BaAg9Zn3 [C2/m, no. 12] | DFT-r2SCAN | N_5d(E_F) of Ba in states/(eV·Ba atom) 0.80 | N_4d(E_F) of Ag in states/(eV·Ag atom) 0.041 | N_3d(E_F) of Zn in states/(eV·Zn atom) 0.007